Calculated properties

formula & space group & system & method & remark & result \\
\hline
PtCl2Br2 & P2/m & - & rVV10 & - & lattice constant a 5.631 Å; lattice constant b 3.776 Å; lattice constant c 5.820 Å; density 5.721 g/cm³; mean distance to the nearest neighbour 2.440 Å; β of the conventional cell 93.07 ° \\
rhombohedral InGa3BSb5 & R3m & - & DFT-LDA & doubtful: it includes the strain energy of another functional's geometry & energy of formation 0.1 eV per atom \\
cubic Cu2Si & Fm-3m & - & PET-OMat-S (machine-learned potential) & - & longitudinal speed of sound in a polycrystal 5.251 km/s; transverse speed of sound in a polycrystal 2.564 km/s; elastic Debye temperature 355.3 K \\
trigonal Ti3VC2Sb2 & P3m1 & - & r²SCAN+D3(BJ)+SOC & - & energy of formation -0.7 eV per atom \\
hexagonal InBiO2 & P6_3/mmc & - & HSE06 hybrid DFT & - & density of states within about 0.2 eV of the Fermi level 0.129 states/eV per atom \\
Ga2AlP2As & P3m1 & +1.2% biaxial strain in the (0001) plane & HSE06 hybrid DFT & - & calculated smallest direct gap 2.181 eV \\
tetragonal LaRu2Si2N & I4/mmm & [110] axis strained uniaxially by -1.5% & HSE12s & - & density of states within about 0.2 eV of the Fermi level 0.152 states/eV per atom; energy relative to the unstrained cell 2.530 meV/atom; uniaxial stress, positive in tension -3.413 GPa \\
monoclinic CdAlSiN3 & P2_1 & biaxially strained by -1.5% in the (100) plane & PBEsol+D3(BJ) & - & calculated band gap 2.1 eV \\